Simulation summary

| Crystal | Space group | Case | Method | Remark | Result |
|---|---|---|---|---|---|
| adsorbed layer of Cl atoms on Al/Rh-terminated RhAl(110) | - | 1.01 nm² cell | r2SCAN+rVV10//rev-vdW-DF2 | not checked against measurements; the surface itself rearranges | mean formation energy per adsorbate at 9.9 per nm², against Cl2(g) -1.89 eV |
| BCl3 on an otherwise clean Co(0001) surface | - | coverage 1.19 per nm², reacted: split into BCl (on Co) and 2 × Cl (on Co), 2 B-Cl bonds opened | rev-vdW-DF2 | the same calculation in r2SCAN+rVV10 missed its lab check; other products may be lower | ΔE_ads, reactive, from the gas phase (exothermic < 0) -2.72 eV |
| gas-phase ion-pair formation e⁻ + SiH2(NHtBu) → SiH(NHtBu)⁺ + H⁻ + e⁻ | - | - | ωB97M-V//ωB97X-D3(BJ) | not checked against measurements | thermodynamic threshold (T = 0 K) 9.22 eV |
| nickel boride Ni2B | I4/mcm, No. 140 | - | r2SCAN + Boltzmann transport | this method missed its lab check | electrical resistivity due to phonon scattering at 373 K, current along a 12.7 μΩ cm; phonon-limited electrical resistivity along c at 373 K 8.11 μΩ cm; phonon-limited electrical resistivity at 373 K, averaged over directions 10.7 μΩ cm |